Computed values

With r2SCAN, we obtain for CsBaInF₆ in Imma, #74 an abs(C_Q) for Ba of 69.3 MHz, a highest pure quadrupole resonance frequency of barium of 37.6 MHz, a V_zz(In) of 13.9 ×10²¹ V/m², a quadrupole asymmetry parameter for indium of 0.08, an abs(C_Q) for In of 260 MHz and a highest pure quadrupole resonance frequency of indium of 43.3 MHz.
Calculations on Na₂CaCdF₆ in P2₁/c, #14 with r2SCAN yield an abs(C_Q) for Ca of 1.51 MHz, a highest pure quadrupole resonance frequency of calcium of 0.322 MHz, a V_zz(Cd) of 4.10 ×10²¹ V/m² and a quadrupole asymmetry parameter for cadmium of 0.12.
Calculations on Zr₂I₃Br₃ in P-62m, #189 with r²SCAN+rVV10 yield an abs(C_Q) for I of 294 MHz, a highest pure quadrupole resonance frequency of iodine of 81.8 MHz, a V_zz(Br) of -9.24 ×10²¹ V/m², a quadrupole asymmetry parameter for bromine of 0.79, an abs(C_Q) for Br of 69.0 MHz and a highest pure quadrupole resonance frequency of bromine of 37.9 MHz.
With r2SCAN, we obtain for Zr2N2Se in P63/mmc an abs(C_Q) for N of 0.362 MHz, a highest pure quadrupole resonance frequency of nitrogen of 0.272 MHz, a V_zz(Se) of 6.57 ×10²¹ V/m² and a quadrupole asymmetry parameter for selenium of 0.00.
With r²SCAN+rVV10, we obtain for Na2MnGe2Se6 in I4/mcm an abs(C_Q) for Mn of 16.0 MHz, a highest pure quadrupole resonance frequency of manganese of 4.81 MHz, a V_zz(Ge) of 4.24 ×10²¹ V/m², a quadrupole asymmetry parameter for germanium of 0.59, an abs(C_Q) for Ge of 20.1 MHz and a highest pure quadrupole resonance frequency of germanium of 3.25 MHz.
Calculations on Ba₆NiIn₂ in P2₁/c, #14 with r2SCAN yield an abs(C_Q) for In of 95.3 MHz and a highest pure quadrupole resonance frequency of indium of 15.7 MHz.
With r²SCAN+rVV10, we obtain for RbLaSeS in R3m an abs(C_Q) for La of 27.5 MHz, a highest pure quadrupole resonance frequency of lanthanum of 5.88 MHz, a V_zz(Se) of 0.97 ×10²¹ V/m², a quadrupole asymmetry parameter for selenium of 0.00, a V_zz(S) of 0.157 ×10²¹ V/m² and a quadrupole asymmetry parameter for sulfur of 0.00.
With r2SCAN, we obtain for K₂NaBrF₂ in P4/mmm, #123 an abs(C_Q) for Na of 8.17 MHz, a highest pure quadrupole resonance frequency of sodium of 4.08 MHz, a V_zz(Br) of 1.20 ×10²¹ V/m², a quadrupole asymmetry parameter for bromine of 0.00, an abs(C_Q) for Br of 8.93 MHz and a highest pure quadrupole resonance frequency of bromine of 4.47 MHz.
With r²SCAN+U, we obtain for Na₂VF₅ in C2/c, #15 an abs(C_Q) for V of 7.73 MHz and a highest pure quadrupole resonance frequency of vanadium of 1.65 MHz.
Calculations on BaPd₅Ge₂ in Immm, #71 with r2SCAN yield an abs(C_Q) for Ge of 37.0 MHz and a highest pure quadrupole resonance frequency of germanium of 6.07 MHz.
With r2SCAN, we obtain for Pd₂Pt₅Bi in Pbam, #55 an abs(C_Q) for Bi of 116 MHz and a highest pure quadrupole resonance frequency of bismuth of 18.1 MHz.
With r2SCAN, we obtain for Y₂CoRuGa in Imm2, #44 an abs(C_Q) for Ga of 38.0 MHz and a highest pure quadrupole resonance frequency of gallium of 20.1 MHz.
With r2SCAN, we obtain for Ta₅VSb₂ in P-4m2, #115 an abs(C_Q) for Sb of 28.8 MHz and a highest pure quadrupole resonance frequency of antimony of 7.69 MHz.
Calculations on BiTiNbO₆ in P-31c, #163 with r2SCAN yield an abs(C_Q) for Ti of 2.26 MHz, a highest pure quadrupole resonance frequency of titanium of 0.484 MHz, a V_zz(Nb) of 3.53 ×10²¹ V/m², a quadrupole asymmetry parameter for niobium of 0.00, an abs(C_Q) for Nb of 27.3 MHz and a highest pure quadrupole resonance frequency of niobium of 4.55 MHz.
Calculations on KSbSeS in P-1, #2 with r²SCAN+rVV10 yield an abs(C_Q) for S of 20.6 MHz and a highest pure quadrupole resonance frequency of sulfur of 11.4 MHz.
With r²SCAN+U, we obtain for RbCoF4 in P-1 an abs(C_Q) for Co of 196 MHz and a highest pure quadrupole resonance frequency of cobalt of 41.8 MHz.